Computed values

Q: What does r²SCAN+rVV10 give for Sn3PoS8 (R-3m)?
A: The electron effective mass in the ab plane is 0.41 m_0 and the effective electron mass in the c direction is 0.61 m_0.

Task: estimate the r²SCAN+rVV10 result for OsY6I10 (P-1).
Answer: me* 8.10 m_0

Q: What does r²SCAN+rVV10 give for AlCu2BaSe4 (I222)?
A: The worst-axis ρ0λ is 57.4 ×10⁻¹⁶ Ω m².

Q: What does r²SCAN+rVV10 give for Ta3Te4Se2 (P3m1)?
A: The average volume per atom is 26.5 A^3/atom.

Task: estimate the DFT-r2SCAN result for Al5As3Se3 (Pmm2).
Answer: stiffness coefficient c44 33.6 GPa, stiffness coefficient c55 42.6 GPa and stiffness coefficient c66 15.1 GPa

Task: estimate the DFT-r2SCAN result for AlCo2Hf2 (Cmmm).
Answer: density of states at the Fermi level 0.49 per eV per atom

Q: What does DFT-r2SCAN give for ScRuSi2 (Pnma)?
A: The stiffness coefficient c44 is 72.6 GPa, the stiffness coefficient c55 is 78.6 GPa and the stiffness coefficient c66 is 67.5 GPa.

Q: What does DFT-r2SCAN give for Mg2RhIn2 (I41/amd)?
A: The Mg–Rh nearest-neighbor distance is 2.67 angstrom and the Rh–In nearest-neighbor distance is 2.73 angstrom.

Task: estimate the DFT-r2SCAN result for Au2IrSc3 (P4/mmm).
Answer: density of states at the Fermi level 0.60 per eV per atom

Task: estimate the r²SCAN+U result for Cr3Co3Sb2O16 (P1).
Answer: μ_0M_s 0.32 T

Q: What does r²SCAN+rVV10 give for CuMgScTe3 (P21/m)?
A: The formation energy relative to the convex hull is 78 meV per atom, the atomization energy per atom is 3.83 eV/atom, the density is 5.67 g/cc and the formation enthalpy with spin-orbit coupling is -0.873 eV/atom.

Q: What does DFT-r2SCAN give for Mg9YSr2 (R-3m)?
A: The R(450 nm) is 64 %, the R(550 nm) is 63 %, the R(633 nm) is 62 % and the R(650 nm) is 62 %.